Formula, Symmetry, Method, Bulk modulus [GPa]
BaEuSn2O6, Cmmm, r2SCAN, 155